DFT results

At the r2SCAN level, PtPdCd (space group C2/m) shows a density of 14.04 g/cm³, a mean distance to the nearest neighbour of 2.761 Å, a lattice constant a of 8.639 Å, a lattice constant b of 4.182 Å, a lattice constant c of 5.574 Å and a β of the conventional cell of 103.6 °.